{"compound": "wurtzite-phase GaN(0001) film with top and bottom WSi₂(110) electrodes shorted together", "system": "8 cation planes thick, tetragonal WSi2 strained to fit the film, abrupt single-domain model", "method": "LDA on r2SCAN+rVV10 geometries", "remark": "not checked against measurements; the electrode is strained by up to 6.1%; an electrode reconstructed", "out-of-plane electric field in the film (negative if it opposes the polarization) [MV/cm]": 4.6}
{"compound": "a shorted capacitor of tetragonal (P4mm) PbTiO3 (001) between SrO-ended SrRuO3(001) electrodes", "system": "17 cation planes thick, ending in TiO2, cubic perovskite SrRuO3 strained to fit the film, abrupt single-domain model, with Al in place of all the outermost cations at its top interface, polarized toward the top interface, reached by spontaneous reversal from the opposite polarity", "method": "RPBE on r2SCAN+rVV10 geometries", "remark": "not checked against measurements; sensitive to spin; carriers spilled into the film in r2SCAN+rVV10, so barriers and fields reflect a pinned band edge, not the interface", "out-of-plane electric field in the film (negative if it opposes the polarization) [MV/cm]": -2.8}
{"compound": "short-circuited Ru(0001)/Hf₀.₅Zr₀.₅O₂(111)/Ru(0001) capacitor with a polar Pca2_1 film", "system": "6 cation planes thick, ordered alloy, hcp Ru strained to fit the film, abrupt single-domain model, polarization counted from cubic fluorite, with Al in place of all the outermost cations and 1/2 O removed for each outermost cation at its top interface, polarized toward the top interface", "method": "RPBE on r2SCAN+rVV10 geometries", "remark": "not checked against measurements", "out-of-plane electric field in the film (negative if it opposes the polarization) [MV/cm]": 0.2}
{"compound": "a shorted capacitor of wurtzite Al0.67Sc0.33N (0001) between N-ended NbN(111) electrodes", "system": "8 cation planes thick, ordered alloy with zigzag chains of the rarer cation, rock-salt NbN strained to fit the film, abrupt single-domain model", "method": "self-consistent HSE06 on r2SCAN+rVV10 geometries", "remark": "not checked against measurements; the electrode is strained by up to 5.0%; an electrode reconstructed; a hybrid is unreliable in the metal", "out-of-plane electric field in the film (negative if it opposes the polarization) [MV/cm]": -0.3}
{"compound": "Pt(001)/P4mm-PbTiO₃(001)/Pt(001) junction in short circuit", "system": "17 cation planes thick, ending in PbO, fcc Pt strained to fit the film, abrupt single-domain model, with Ca in place of all the outermost cations at its top interface, polarized toward the top interface", "method": "r2SCAN+rVV10", "remark": "not checked against measurements; carriers spilled into the film in r2SCAN+rVV10, so barriers and fields reflect a pinned band edge, not the interface", "out-of-plane electric field in the film (negative if it opposes the polarization) [MV/cm]": -4.4}
{"compound": "short-circuited WN/wz-AlN/WN heterostructure (N-terminated electrodes, all layers (0001)-oriented)", "system": "single-domain film of 8 cation layers, abrupt interfaces, NiAs-type WN coherently strained to the film", "method": "r2SCAN+rVV10", "remark": "not checked against measurements; an electrode reconstructed; sensitive to spin", "out-of-plane electric field in the film (negative if it opposes the polarization) [MV/cm]": 0.6}
{"compound": "a shorted capacitor of polar (Pca21) HfO2 (001) between Ta(110) electrodes", "system": "8 cation planes thick, bcc Ta strained to fit the film, abrupt single-domain model, polarization counted from cubic fluorite", "method": "TASK on r2SCAN+rVV10 geometries", "remark": "not checked against measurements", "out-of-plane electric field in the film (negative if it opposes the polarization) [MV/cm]": 2.9}
{"compound": "wurtzite Al₀.₆₇Sc₀.₃₃N(0001) film sandwiched between two Al(111) electrodes under short-circuit boundary conditions", "system": "8 cation planes thick, ordered alloy with zigzag chains of the rarer cation, fcc Al strained to fit the film, abrupt single-domain model, with 1 N removed and 1 O added for each outermost cation at its top interface, polarized toward the top interface", "method": "PBEsol on r2SCAN+rVV10 geometries", "remark": "not checked against measurements; an electrode reconstructed; carriers spilled into the film in r2SCAN+rVV10, so barriers and fields reflect a pinned band edge, not the interface", "out-of-plane electric field in the film (negative if it opposes the polarization) [MV/cm]": -5.6}
{"compound": "a shorted capacitor of tetragonal (P4mm) BaTiO3 (001) between Ir-ended IrAl(001) electrodes", "system": "16 cation planes thick, ending in TiO2 below and BaO above, CsCl-type IrAl strained to fit the film, abrupt single-domain model, polarized away from the top interface", "method": "RPBE on r2SCAN+rVV10 geometries", "remark": "not checked against measurements; the electrode is strained by up to 6.2%; carriers spilled into the film in r2SCAN+rVV10, so barriers and fields reflect a pinned band edge, not the interface", "out-of-plane electric field in the film (negative if it opposes the polarization) [MV/cm]": 0.3}
{"compound": "Pca2_1 ZrO₂(001) ferroelectric capacitor with WSi₂(110) top and bottom electrodes in short circuit", "system": "8 cation planes thick, tetragonal WSi2 strained to fit the film, abrupt single-domain model, polarization counted from cubic fluorite", "method": "PBEsol on r2SCAN+rVV10 geometries", "remark": "not checked against measurements; the electrode is strained by up to 7.2%", "out-of-plane electric field in the film (negative if it opposes the polarization) [MV/cm]": 3.5}
{"compound": "ferroelectric Pca2_1 Hf₀.₅Zr₀.₅O₂(001) film sandwiched between W-terminated WN(0001) electrodes under short-circuit conditions", "system": "8 cation planes in the ordered alloy film, lattice mismatch taken up by straining the NiAs-type WN, sharp-interface monodomain model, polarization relative to the cubic fluorite parent", "method": "TASK on r2SCAN+rVV10 geometries", "remark": "not checked against measurements; the electrode is strained by up to 7.2%", "out-of-plane electric field in the film (negative if it opposes the polarization) [MV/cm]": -0.3}
{"compound": "shorted thin-film capacitor of wurtzite-structured AlN(0001) with O-terminated IrO₂(101) as top and bottom electrodes", "system": "single polar domain, 8 cation layers thick, IrO₂ (rutile structure) strained to the film's in-plane lattice", "method": "r2SCAN+rVV10", "remark": "not checked against measurements; an electrode reconstructed; an interface reacted", "out-of-plane electric field in the film (negative if it opposes the polarization) [MV/cm]": -2.4}
{"compound": "a shorted capacitor of polar (Pca21) HfO2 (001) between NiO2-ended LaNiO3(001) electrodes", "system": "8 cation planes thick, cubic perovskite LaNiO3 strained to fit the film, abrupt single-domain model, polarization counted from cubic fluorite", "method": "PBEsol on r2SCAN+rVV10 geometries", "remark": "not checked against measurements; the electrode is strained by up to 6.6%; an electrode reconstructed; a band edge is near the Fermi level in r2SCAN+rVV10, so carriers may spill into the film", "out-of-plane electric field in the film (negative if it opposes the polarization) [MV/cm]": -1.3}
{"compound": "(001)-oriented SrRuO₃/P4mm-BaTiO₃/SrRuO₃ heterostructure with SrO-terminated electrodes under short-circuit boundary conditions", "system": "TiO₂-terminated film of 13 cation planes, cubic perovskite SrRuO₃ electrodes coherently strained to the film, sharp interfaces, monodomain", "method": "r2SCAN+rVV10", "remark": "not checked against measurements", "out-of-plane electric field in the film (negative if it opposes the polarization) [MV/cm]": -2.3}
{"compound": "short-circuited WN/wz-GaN/WN heterostructure (N-terminated electrodes, all layers (0001)-oriented)", "system": "single-domain film of 8 cation layers, abrupt interfaces, NiAs-type WN coherently strained to the film", "method": "self-consistent HSE06 on r2SCAN+rVV10 geometries", "remark": "not checked against measurements; an electrode reconstructed; a hybrid is unreliable in the metal", "out-of-plane electric field in the film (negative if it opposes the polarization) [MV/cm]": 0.6}
{"compound": "wurtzite AlN(0001) film sandwiched between two W(110) electrodes under short-circuit boundary conditions", "system": "10 cation layers thick, bcc W strained to match the film, abrupt interfaces, single domain", "method": "RPBE on r2SCAN+rVV10 geometries", "remark": "not checked against measurements", "out-of-plane electric field in the film (negative if it opposes the polarization) [MV/cm]": 3.8}